one-shot HSE06 on r2SCAN+rVV10 orbitals and geometries gives a polar o-phase (Pca21) HfO$_{2}$ (001) film with 6 layers of metal ions and vacuum on both sides (polar axis along c, 1×2 supercell, positive face with 2 added OH⁻ and negative face with 2 added H⁺, 1 substitutional Nb on Hf and 1 substitutional N on O per 52 Å² cell, dopants in the outermost cation plane on the negative side) (remark: the same calculation in r2SCAN+rVV10 missed its lab check) an E$_{seg}$, energy with the dopant at the segregated site minus that with it at the film center of -1.339 eV per Nb.